4H-SiC(11-20) that is otherwise covered with H, reaction NH3(g) → NH2* + H* (dissociative adsorption; NH2 goes to the Si atom and H to the C atom) at two bonded surface atoms (bare Si and bare C), 1.07 nm² simulation cell
functional: r²SCAN+rVV10
R(N-Si) in the transition-state geometry, new bond: 1.85 Å
R(H-C) in the transition-state geometry, new bond: 1.60 Å
TS bond length of the N–H bond that is cleaved: 1.26 Å
lower bound on the size of the imaginary frequency along the reaction coordinate at the TS: 1384 cm-1

clean, stepped (001) surface of silicon (2×1, SB steps, rebonded edge), reaction NH3(g) → NH2* + H* (dissociative adsorption) at two neighbouring rebonded atoms at a step's foot (bare Si and bare Si), 4.73 nm² simulation cell
functional: r²SCAN+rVV10
remark: its electronic state is in doubt; other bonds change too; the steps were kept buckled, though a level form with spins is lower in some methods
R(N-Si) in the transition-state geometry, new bond: 1.84 Å
R(H-Si) in the transition-state geometry, new bond: 1.85 Å
TS bond length of the N–H bond that is cleaved: 1.39 Å
lower bound on the size of the imaginary frequency along the reaction coordinate at the TS: 1299 cm-1